Simulation summary

Within r2SCAN meta-GGA, K₂NiP₂ [Cmcm, No. 63] is found to have a principal EFG component Vzz at the Ni site of -4.68 ×10²¹ V/m², an asymmetry parameter of the electric field gradient at Ni of 0.35, a Ni NQCC (absolute value) of 18.3 MHz, a frequency of the uppermost Ni NQR line of 9.35 MHz, a principal EFG component Vzz at the P site of 6.11 ×10²¹ V/m² and an asymmetry parameter of the electric field gradient at P of 0.20.
Within r²SCAN+rVV10, Tl₃TeS₃ [C2/m, No. 12] is found to have a principal EFG component Vzz at the Te site of -66.2 ×10²¹ V/m² and an asymmetry parameter of the electric field gradient at Te of 0.47.
Ge(SeO₃)₂ [Pa-3, No. 205] was studied in r2SCAN meta-GGA, where its principal EFG component Vzz at the O site equals 14.9 ×10²¹ V/m², its asymmetry parameter of the electric field gradient at O equals 0.48, its O NQCC (absolute value) equals 9.23 MHz and its frequency of the uppermost O NQR line equals 2.66 MHz.
TlBaPaS₄ [I4mm, No. 107] was studied in r²SCAN+rVV10, where its principal EFG component Vzz at the Tl site equals -15.3 ×10²¹ V/m², its asymmetry parameter of the electric field gradient at Tl equals 0.00, its principal EFG component Vzz at the Ba site equals -7.02 ×10²¹ V/m², its asymmetry parameter of the electric field gradient at Ba equals 0.00, its Ba NQCC (absolute value) equals 40.1 MHz and its frequency of the uppermost Ba NQR line equals 20.0 MHz.
Li₂Ag₂MgCl₆ [C2/m, No. 12] was studied in r2SCAN meta-GGA, where its principal EFG component Vzz at the Mg site equals -0.44 ×10²¹ V/m², its asymmetry parameter of the electric field gradient at Mg equals 0.40, its Mg NQCC (absolute value) equals 2.11 MHz and its frequency of the uppermost Mg NQR line equals 0.614 MHz.
Within r²SCAN+rVV10, MnN₂S₂ [P-1, No. 2] is found to have a principal EFG component Vzz at the Mn site of 0.47 ×10²¹ V/m², an asymmetry parameter of the electric field gradient at Mn of 0.98, a Mn NQCC (absolute value) of 3.78 MHz and a frequency of the uppermost Mn NQR line of 1.00 MHz.
Within r2SCAN meta-GGA, LiYbCu2P2 [P-3m1] is found to have a principal EFG component Vzz at the Li site of 0.02 ×10²¹ V/m², a principal EFG component Vzz at the Cu site of 2.96 ×10²¹ V/m², an asymmetry parameter of the electric field gradient at Cu of 0.00, a Cu NQCC (absolute value) of 15.8 MHz, a frequency of the uppermost Cu NQR line of 7.89 MHz and a principal EFG component Vzz at the P site of 0.48 ×10²¹ V/m².
BaCoAl₄ [Pmma, No. 51] was studied in r2SCAN meta-GGA, where its principal EFG component Vzz at the Ba site equals -8.02 ×10²¹ V/m², its asymmetry parameter of the electric field gradient at Ba equals 0.31, its Ba NQCC (absolute value) equals 45.8 MHz, its frequency of the uppermost Ba NQR line equals 23.3 MHz, its principal EFG component Vzz at the Co site equals 2.08 ×10²¹ V/m² and its asymmetry parameter of the electric field gradient at Co equals 0.40.
Within r2SCAN meta-GGA, BaRh₃Ge₂ [Imma, No. 74] is found to have a principal EFG component Vzz at the Ba site of 17.6 ×10²¹ V/m², an asymmetry parameter of the electric field gradient at Ba of 0.05, a Ba NQCC (absolute value) of 100 MHz, a frequency of the uppermost Ba NQR line of 50.1 MHz, a principal EFG component Vzz at the Ge site of -7.83 ×10²¹ V/m² and an asymmetry parameter of the electric field gradient at Ge of 0.65.
Within r2SCAN meta-GGA, Mg₃Pd₂Cu [Cmmm, No. 65] is found to have a principal EFG component Vzz at the Pd site of -1.83 ×10²¹ V/m², an asymmetry parameter of the electric field gradient at Pd of 0.32, a Pd NQCC (absolute value) of 29.2 MHz, a frequency of the uppermost Pd NQR line of 8.59 MHz, a principal EFG component Vzz at the Cu site of 0.74 ×10²¹ V/m² and an asymmetry parameter of the electric field gradient at Cu of 0.25.
Within r2SCAN meta-GGA, Pt₃In₂Sn [Cmcm, No. 63] is found to have a principal EFG component Vzz at the In site of 7.51 ×10²¹ V/m², an asymmetry parameter of the electric field gradient at In of 0.59, an In NQCC (absolute value) of 140 MHz, a frequency of the uppermost In NQR line of 22.7 MHz, a principal EFG component Vzz at the Sn site of 6.66 ×10²¹ V/m² and an asymmetry parameter of the electric field gradient at Sn of 0.51.
Within r²SCAN+rVV10, Hg2SeAt [C2] is found to have a principal EFG component Vzz at the Se site of -15.2 ×10²¹ V/m², an asymmetry parameter of the electric field gradient at Se of 0.82, a principal EFG component Vzz at the At site of 95.9 ×10²¹ V/m² and an asymmetry parameter of the electric field gradient at At of 0.26.